First-principles data

With RPBE, we obtain for gamma-Y2Si2O7 (remark: doubtful: it includes the strain energy of another functional's geometry) a relative energy E_rel (reference: P21/m structure) of -8.97 meV/atom.

With WC, we obtain for Zr2N2O in #11 (initial space group P-1) (remark: doubtful: it includes the strain energy of another functional's geometry) a relative energy E_rel (reference: P21/m structure) of -0.03 meV/atom.

Calculations on BiSb in #225 with GGA-PBEsol yield a relative energy E_rel (reference: P21/m structure) of 13.26 meV/atom.

With GGA-PBE, we obtain for MoAg in R-3m (remark: doubtful: it includes the strain energy of another functional's geometry) a relative energy E_rel (reference: P21/m structure) of 113.5 meV/atom.